Computed values

crystal, space group, case, method, closest B-Cu contact [Å]
Cu, "Fm-3m, No. 225", "Mn_Cu + B_i defect complex, 108-site supercell, pair separation 4.07 Å, 1 common host neighbor, B coordinated by 6 Cu", r²SCAN, 1.93